{"formula": "the reaction NH3* + O* → NH2* + OH* on Rh(111) precovered with 11.9 O per nm²", "case": "1.01 nm² cell", "xc": "harmonic transition-state theory on r2SCAN+rVV10//rev-vdW-DF2", "remark": "the same calculation in rev-vdW-DF2 missed its lab check on clean surfaces' barriers; the slab's lower magnetic state isn't used", "log10 k_fwd (s⁻¹ per site, unit coverages) at 200 °C": -4.3, "log10 k_fwd (s⁻¹ per site, unit coverages) at 300 °C": -1.4, "log10 k_fwd (s⁻¹ per site, unit coverages) at 400 °C": 0.7, "log10 of the reverse rate coefficient in s⁻¹ per surface site at 300 °C, for unit coverages of the reacting species": 7.7}
{"formula": "Ru(EtCp)2 adsorbed on bare TiN(111), ending in Ti", "case": "coverage 0.68 per nm², intact", "xc": "rev-vdW-DF2", "remark": "partly dissociated, with a bond stretched by over 18%; at best metastable, as a reacted form is lower in r2SCAN+rVV10", "shortest Ru_ads–Ti_surf bond distance [Å]": 2.25}
{"formula": "hydroxylated monoclinic ZrO2(-111) surface bearing 4.5 bridging OH per nm²", "case": "reaction O-Ti(OiPr)3* + H2O → O-Ti(OH)(OiPr)2* + iPrOH (co-reactant's ligand exchange; following O-H* + Ti(OiPr)4 → O-Ti(OiPr)3* + iPrOH; the grafted Ti is bonded to two O of the surface), in-plane supercell area of 1.33 nm²", "xc": "HSE06-D3(BJ)//r2SCAN+rVV10", "remark": "r2SCAN+rVV10 missed its lab check on barriers", "E_a (from the adsorbed state) [eV]": 0.83, "saddle-point energy relative to the reactant asymptote [eV]": 0.24, "reverse barrier from the adsorbed products [eV]": 0.09, "overall barrier height including desorption, max(E_j − E_i) over all states i and later states j [eV]": 0.90}
{"formula": "C", "sg": "Fd-3m", "case": "B on C's site next to O on C's site, in its lowest form at each charge", "xc": "r²SCAN", "minimum principal component of the elastic dipole tensor for q = 0 (positive = expansive) [eV]": 2.8, "middle principal value of the elastic dipole tensor P_ij at q = 0 (positive = expands the crystal) [eV]": 3.8, "largest principal value of the elastic dipole tensor in charge state 0 (positive for lattice expansion) [eV]": 26.4}
{"formula": "Si(111), with one Br on each top Si atom", "case": "etch step (*Si)3SiBr + HCl(g) → (*Si)2SiBrCl + *SiH (HCl breaking the Si-Si back bond), 1.15 nm² cell", "xc": "HSE06-D3(BJ)//r2SCAN+rVV10", "remark": "its k-points omit Γ, so the gap may be too wide", "calculated gap between the highest occupied and lowest unoccupied levels of the thin slab before reaction, including surface states [eV]": 1.71, "position of the slab's highest filled level prior to reaction, with the vacuum level set to zero [eV]": -6.01, "pre-reaction lowest unoccupied energy level of the slab with respect to vacuum [eV]": -4.29, "calculated gap between the highest occupied and lowest unoccupied levels of the thin slab at the TS, including surface states [eV]": 1.64, "calculated post-reaction thin-slab bandgap (products adsorbed, surface states included) [eV]": 1.77}
{"formula": "O-site F dopant in amorphous InGaZnO (In/Ga/Zn = 4/1/1)", "case": "O site with d(O–Zn) = 2.02 Å and d(O–In) = 2.16, 2.16, 2.39 Å in the defect-free cell", "xc": "HSE06", "remark": "a learned potential made the glass; not checked against measurements; one site in one model", "Fermi level, counted upwards from the conduction band minimum, at which the ion takes two electrons and parts into a neutral O vacancy and a distant ion (charge +1) [eV]": 0.84}
{"formula": "single Cl atom on free-standing monolayer 1H-MoS2 with O substituting one S in the top layer", "case": "permeation TS", "xc": "rev-vdW-DF2 on r2SCAN+rVV10 geometries", "remark": "bonds of the sheet break open; new bonds form within the sheet", "total spin moment M_s [μ_B]": 1}
{"formula": "HfS2 (hafnium disulfide)", "sg": "P-3m1", "case": "1T, shear along [2-1-10] on (0001), with the other stress components fully relaxed", "xc": "r2SCAN+rVV10", "remark": "not checked against measurements; the indices depend on the axes' setting, which may be turned 180° about c from the usual one", "shear strain (engineering) at peak stress [%]": 8.4}
{"formula": "Zr (zirconium)", "sg": "P6_3/mmc", "case": "Zr-site W at an ⟨a⟩ edge dislocation of the prismatic slip system, slip vector 1/3⟨11-20⟩, slip plane (1-100), dislocation line parallel to [0001], linear defect density 1 per 10.2 Å", "xc": "RPBE on PBEsol geometries", "remark": "the same calculation in r2SCAN missed its lab check in other metals", "defect–dislocation interaction energy, with attraction counted as positive [eV]": 0.96}
{"formula": "fluorinated monoclinic HfO2(-111) at a coverage of 18.3 F nm⁻²", "case": "one impact of a neutral 50 eV Ar atom, normal incidence, trajectory passing 1.88 Å from a F atom 1.8 Å above the top and 1.18 Å from a F atom 1.2 Å above the top, slab at 0 K, depth measured down from the host's highest atom, negative above it", "xc": "r2SCAN molecular dynamics", "remark": "one trajectory, not a mean", "kinetic energy of the projectile at t = 0.8 fs [eV]": 50.01, "kinetic energy of the projectile at t = 5 fs [eV]": 49.89, "kinetic energy of the projectile at t = 9.2 fs [eV]": 48.78, "kinetic energy of the projectile at t = 13.5 fs [eV]": 43.43, "kinetic energy of the projectile at t = 18.3 fs [eV]": 32.43, "kinetic energy of the projectile at t = 23.7 fs [eV]": 25.73}
{"formula": "CoSi2 (cobalt disilicide)", "sg": "Fm-3m", "case": "solute Cr atoms, rich limits from the elemental reference phases or the onset of spontaneous vacancy formation, neglecting secondary compound phases", "xc": "optB86b-vdW on r2SCAN geometries", "remark": "the same calculation in r2SCAN missed its lab check; this route is in doubt", "equilibrium activation energy Q for diffusion via Co vacancies in the Co-rich limit, measured from its lowest-energy site [eV]": 6.22, "Q (V_Co mechanism, equilibrium, Si-rich, from the most stable site) [eV]": 3.54}
{"formula": "Mo (molybdenum)", "sg": "Im-3m", "case": "periodically ordered alloy containing 1 Ti_Mo per 16 Mo lattice sites, neutral Mo15Ti supercell, space group Pm-3m", "xc": "RPBE", "mean lattice parameter ⟨a⟩ (host-cell basis) [Å]": 3.176}
{"formula": "alpha-Al2O3", "sg": "R-3c", "case": "interstitial Hf, in the lowest form on its migration path", "xc": "HSE06", "remark": "not checked against measurements", "lowest principal value of the elastic dipole tensor for q = +2, E_F = E_VBM (positive = expansive) [eV]": 36.2, "intermediate principal double-force moment of the defect (elastic dipole, positive = expansive), charge +2, Fermi level at the top of the valence band [eV]": 36.2, "highest principal component of the elastic dipole tensor, P_max (charge state +2, Fermi level at the valence band maximum, positive for expansion of the host) [eV]": 63.0}
{"formula": "reaction Al(Me-amd)I2* → AlI2* + Me-amd* on Al/Cu-terminated η2-CuAl(001) (axes b < c < a)", "case": "Me-amd: N,N'-dimethylacetamidinate", "xc": "harmonic transition-state theory on r2SCAN+rVV10//rev-vdW-DF2", "remark": "the same calculation in rev-vdW-DF2 missed its lab check on barriers", "decadic logarithm of the forward rate coefficient in s⁻¹ at 200 °C": 7.8, "decadic logarithm of the forward rate coefficient in s⁻¹ at 300 °C": 8.9, "decadic logarithm of the forward rate coefficient in s⁻¹ at 400 °C": 9.6, "log10 of the reverse rate coefficient in s⁻¹ per surface site at 300 °C, for unit coverages of the reacting species": 9.2, "reactive sticking coefficient at 300 °C (log10)": 0.0}
{"formula": "solid Mn(C2H12B2N)2 (C2H12B2N has SMILES [BH3-][N+]([BH3-])(C)C)", "case": "molecular crystal in the I-42d structure, primitive cell of 4 formula units", "xc": "rev-vdW-DF2", "mass density [g/cm3]": 1.119, "lattice constant a [Å]": 11.222, "lattice constant c [Å]": 18.703, "lowest Γ-point optical phonon wavenumber [cm-1]": 39}
{"formula": "N_O point defect close to the interface of amorphous HfO2 on amorphous In2O3", "case": "z = 0.6 Å into amorphous In2O3, with z = 0 at interface 1", "xc": "r²SCAN", "remark": "one site in one model; one charge is only metastable; the glass itself may hold the carrier; includes a wider rearrangement of the stack; a lower state of another sort isn't counted; the same calculation in HSE06 missed its lab check", "thermodynamic charge-state transition energy (+5/+4) measured from the valence band top of amorphous In2O3 [eV]": 1.35, "thermodynamic charge-state transition energy (+5/+2) measured from the valence band top of amorphous In2O3 [eV]": 1.30}